Calculated properties

Within DFT-r2SCAN, beta-Ta₂N is found to have a V/N of 13 Å³ per atom.
Within DFT-PBE, rocksalt MgO (110) (14.9 Å thick film) is found to have an electron affinity (EA) of 2.1 eV. As measured, MgO (Fm-3m) has an electron affinity of 0.85 eV.
A two-dimensional structure of GaN was studied in DFT-PBE, where its a-axis length equals 3.212 angstrom, its average nearest-neighbor distance ⟨dNN⟩ equals 1.854 angstrom, its out-of-plane distance between the outermost atoms equals 0.000 angstrom and its avg. distance from Ga to its 3 NNs equals 1.854 angstrom.
Within PET-OMAD-S (machine-learned potential), TaNbC2 (P-6m2) is found to have an elastic stiffness coefficient c44 of 127.0 GPa and a νH of 0.354.
Within DFT (LDA), face-centered cubic Ag (remark: doubtful) is found to have a DOS near EF (about ±0.2 eV) of 0.257 states/eV per atom.
Within LAK, the (110) surface of SrCaTe2 (P4/mmm) (16.2 Å film) (remark: doubtful: it includes the strain energy of another functional's geometry) is found to have a surface energy γ of 0.3 J/m^2.
Within DFT (LDA), Ga substituting for Li in hcp Li (P63/mmc) (1 in 36) is found to have a substitutional energy of -1.0 eV.
Within DFT-PBEsol, a Mn substitutional on Mo in C15 ZrMo₂ (Fd3̄m) (substituted fraction x = 1/16) is found to have a DOS near EF (about ±0.4 eV) of 0.669 states/eV per atom.